crystal, case, functional, remark, result
aluminum nitride, "substitutional Ti impurity at the Al site complexed with a substitutional Zn impurity at the Al site, charge -1, spin 1/2, about Cs symmetry, nucleus: Al with 4 N at 1.85 to 1.90 Å, 3.19 Å from the atom with the most spin, mean of 2 alike", PBEsol on HSE06 geometries, "the sign means little, as η is near 1", e²qQ/h of ²⁷Al 2.16 MHz
α-alumina, "substitutional Si impurity at the Al site complexed with a substitutional Si impurity at the Al site, charge +1, spin 1/2, about C1 symmetry, nucleus: Al with 6 O at 1.84 to 1.98 Å, 3.36 Å from the atom with the most spin", PBEsol on HSE06 geometries, this charge is never the stable one, e²qQ/h of ²⁷Al 2.67 MHz; spin density integrated over the atom's Voronoi cell 0.006 electrons